DFT results

In experiments on unstrained SnTe (NaCl type, Fm-3m), the band gap is 0.3 eV.
Q: What does DFT-r2SCAN give for SnTe in #62 ((100) in-plane biaxial strain of -3%, no out-of-plane cell relaxation)?
A: The calculated band gap is 0.00 eV.

Q: What does DFT-PBEsol give for BaSc2S2Se2 in Cccm?
A: The hole mass (harmonic mean over directions) is 1.269 m_e.

Task: estimate the DFT (LDA) result for BaPH in #160.
Answer: electron effective mass 0.40 m_e

Q: What does DFT-r2SCAN give for Cu2ZnSnS2Te2 in Fmm2 (at 4 GPa)?
A: The lattice constant a is 7.913 Å, the lattice constant b is 8.092 Å, the lattice constant c is 11.33 Å, the density is 5.772 g/cm³, the mean distance to the nearest neighbour is 2.370 Å and the shortest distance from Zn to its first shell of neighbours is 2.338 Å.

Q: What does DFT-PBEsol give for NbIrGe in #216 (with the lattice vectors of NbIrSn)?
A: The calculated band gap is 0.63 eV.

Task: estimate the MACE-MPA-0 (machine-learned potential) result for NiPtAu8 in #83.
Answer: transverse speed of sound in a polycrystal 1.260 km/s and elastic Debye temperature 165.2 K

Task: estimate the B1WC result for Li3PSe4 in #215 (with the lattice vectors of Li3PS4).
Answer: calculated band gap 2.96 eV

Q: What does DFT-r2SCAN give for K3NaZn2Se4 in Cm?
A: The formation energy is -1.19 eV/atom.

Task: estimate the DFT-PBEsol result for Nb3Ru4Ir in #139.
Answer: formation energy -0.16 eV/atom

Task: estimate the DFT-PBEsol result for MgCdSeS in #25.
Answer: lowest optical phonon at the zone centre (negative if imaginary) 42.76 cm⁻¹

Task: estimate the DFT (LDA) result for SrYAl4 in #119.
Answer: volume 23.4 Å³/atom

Task: estimate the DFT-r2SCAN result for CdVO3 in Cmcm.
Answer: lowest optical phonon at the zone centre (negative if imaginary) 58.88 cm⁻¹